DFT results

At the PET-OMAD-S (machine-learned potential) level, Ba2ZnPAs (space group P21/m, #11) shows a Debye temperature from elastic constants of 179.8 K.

According to DFT-PBEsol, Ba2Zn2SeS3 (space group Pm) has a Debye temperature from elastic constants of 205.8 K.

According to PET-MAD-S 1.6 (machine-learned potential), Pd4Pt4Si (space group Cm) has a Debye temperature from elastic constants of 166.6 K.

At the PET-MAD-S 1.6 (machine-learned potential) level, RbTlIn2Cl4 (space group P2/m, #10) shows a Debye temperature from elastic constants of 124.7 K.

According to DFT-PBEsol, Hf2GaN (space group R-3m, #166) has a Debye temperature from elastic constants of 369.9 K.

According to DFT-r2SCAN, Cs3K2RbS6 (space group Imm2, #44) has a Debye temperature from elastic constants of 120.3 K.

According to DFT-r2SCAN, RuBiPb (space group Fdd2, #43) has a Debye temperature from elastic constants of 202.8 K.

At the DFT-PBEsol level, Sr2AlGeP (space group P21/m, #11) shows a Debye temperature from elastic constants of 263.1 K.

At the SevenNet-l3i5 (machine-learned potential) level, Ta3V3SiGe2 (space group P-62m, #189) shows a Debye temperature from elastic constants of 320.3 K.

At the DFT-PBEsol level, Ag2PdSnF8 (space group P-1, #2) shows a Debye temperature from elastic constants of 165.4 K.

At the DFT-PBEsol level, TaRuGe (space group P-6m2, #187) shows a Debye temperature from elastic constants of 364.1 K.

At the DFT-PBEsol level, IrPdSi2 (space group Pmc21, #26) shows a Debye temperature from elastic constants of 404.5 K.

According to DFT-r2SCAN, YScN2 (space group Pmmm) has a Debye temperature from elastic constants of 730.3 K.

According to DFT-r2SCAN, CaSiO3 (space group Cmcm, #63) has a Debye temperature from elastic constants of 945.0 K. Measurements on CaSiO3 (wollastonite, P-1) find a Debye temperature of 594 K (from elastic constants).

According to HISS, BaSrUNiO6 (space group F-43m, #216) has a Debye temperature from elastic constants of 395.4 K.

According to DFT-PBEsol, K2CdSbH (space group P21/m) has a Debye temperature from elastic constants of 184.4 K.

At the DFT-PBEsol level, ordered CsZn0.5Cd0.5As (space group P-4m2, #115) shows a Debye temperature from elastic constants of 161.4 K.

According to DFT-PBEsol, CaMgLa2 (space group P4mm, #99) has a Debye temperature from elastic constants of 198.1 K.

According to PET-OMat-S (machine-learned potential), ordered Re3Fe3Al1.5Ga0.5 (space group Fmm2, #42) has a Debye temperature from elastic constants of 336.6 K.

According to DFT-r2SCAN, La4PtNi3 (space group Pmm2, #25) has a Debye temperature from elastic constants of 160.6 K.

At the DFT-r2SCAN level, Cs4TeHI (space group I4mm, #107) shows a Debye temperature from elastic constants of 103.3 K.

At the DFT (LDA) level, ordered CdSe0.25Te0.5S0.25 (space group Pm, #6) shows a Debye temperature from elastic constants of 175.0 K.

According to PET-OMat-S (machine-learned potential), V12Cr2FeRu (space group I4/mmm, #139) has a Debye temperature from elastic constants of 390.9 K.

According to DFT-PBEsol, ScNiCu (space group Cmcm, #63) has a Debye temperature from elastic constants of 357.2 K.

According to PET-MAD-S 1.6 (machine-learned potential), LaYLu4N6 (space group C2, #5) has a Debye temperature from elastic constants of 484.8 K.

At the DFT-PBEsol level, ScInN2 (space group Pmc21) shows a Debye temperature from elastic constants of 392.5 K.

According to SevenNet-l3i5 (machine-learned potential), ordered Ga0.75Al0.25As0.5Sb0.5 (space group Cm, #8) has a Debye temperature from elastic constants of 239.5 K.

At the DFT-PBEsol level, Hf2TiNi2 (space group Immm, #71) shows a Debye temperature from elastic constants of 243.3 K.

According to MACE-MPA-0+D3(BJ) (machine-learned potential), KAg3ZrSeS3 (space group R3m, #160) has a Debye temperature from elastic constants of 160.3 K.

According to DFT-PBEsol, CaIrGaSn (space group Cmc21, #36) has a Debye temperature from elastic constants of 259.5 K.

At the DFT-HSE06 level, Mo3Co5 (space group Cmmm, #65) shows a Debye temperature from elastic constants of 532.1 K.

At the DFT-PBEsol level, ZrNiSi2 (space group Cmcm, #63) shows a Debye temperature from elastic constants of 485.2 K.